DFT results

formula  space group  system  functional  remark  vacuum work function [eV]
Sc4HfN4  R-3m  (10-11) surface, 11.0 Å film  hybrid DFT (HSE06)  -  3.43
tetragonal MoAl(100)  P4/nmm  slab thickness = 4.8 Å  SOGGA  -  4.14
Ta3WRu2  -  (101) film, about 9 Å thick ({310} on the underlying cubic axes), with Co for the outermost Ru  HSE03  doubtful  4.52
trigonal HfZr₂C₃(101̄0)  P3̄m1  slab thickness = 14.2 Å  TM  -  3.61
hexagonal LaAuSn(112̄0)  P6₃mc  slab thickness = 7.1 Å  hybrid DFT (HSE06)  -  3.82
rhombohedral CoPt₂Pd(112̄0)  R3̄m  slab thickness = 6.8 Å  HSE12  -  4.78
trigonal AuSnAs(112̄0)  P3m1  slab thickness = 3.9 Å  optB88-vdW  -  4.81
TiNiGe  -  thin film exposing the (110) face, approximately 8 Å thick, indexed in the ordered unit cell, with Sn on the outermost Ge sites  DFT-PBEsol  -  4.61
rhombohedral Sc₃HfPd₄(112̄0)  R3̄m  slab thickness = 4.6 Å  mTASK  -  2.85
monoclinic ordered MoSi₀.₅Ge₁.₅(010)  Cm  slab thickness = 4.9 Å  DFT (LDA)  -  4.85
trigonal TiMoN₂(101̄0)  P3̄m1  slab thickness = 4.9 Å  DFT (r2SCAN)  -  4.33
orthorhombic Y₃AlN(110)  Cmcm  slab thickness = 10.2 Å  hybrid DFT (HSE06)  -  2.77
tetragonal Fe₈Ir(110)  I4/mmm  slab thickness = 12.1 Å  DFT-PBEsol  -  4.93
tetragonal La₂ReO₅(101)  I4/m  slab thickness = 9.9 Å  optPBE-vdW  -  3.44
rhombohedral KIrF₆(112̄0)  R3̄m  slab thickness = 11.4 Å  DFT-PBEsol  -  6.98
hexagonal HfCo₆Si₆(101̄1)  P6/mmm  slab thickness = 3.7 Å  DFT-PBEsol  -  4.80
hexagonal Mg₂RuIn(0001)  P6₃/mmc  slab thickness = 8.3 Å  rev-vdW-DF2  -  3.54
rhombohedral Mn₂Fe₅Co(112̄0)  R3m  slab thickness = 3.6 Å  DFT-PBEsol  doubtful  4.16
tetragonal SrPt₂GaAl(100)  I4̄m2  slab thickness = 10.5 Å  DFT (r2SCAN)  -  3.66
orthorhombic La₃Cu(100)  Pnma  slab thickness = 3.5 Å  BEEF-vdW  -  2.94
orthorhombic LiCeSn₂(001)  Cmcm  slab thickness = 6.8 Å  PBEsol+SOC  -  3.86
hexagonal Ta₂Mn₃Si(101̄0)  P6₃/mmc  slab thickness = 4.2 Å  DFT (r2SCAN)  doubtful  4.49
monoclinic MoVS₄  Cm  two-dimensional structure, 1L  DFT (LDA)  -  6.23
HfNb2Ga2  P4/mbm  (100) surface, 10.5 Å film  HISS  -  4.00